{"compound": "Sc5O7", "space_group": "C2/m, #12", "method": "r2SCAN meta-GGA", "Wulff shape elongation": 1.04, "Wulff shape flatness": 1.09, "largest {hkl} Wulff area fraction [%]": 34, "Wulff-averaged surface energy [J/m2]": 1.344, "formation energy of a 5-nanometer particle [eV atom⁻¹]": -3.572, "Wulff crystal sphericity": 0.91}